DFT results

MgZnTe2 (space group P-4m2), +0.5% biaxial strain in the (100) plane | hybrid DFT (HSE06) | calculated smallest direct gap 2.436 eV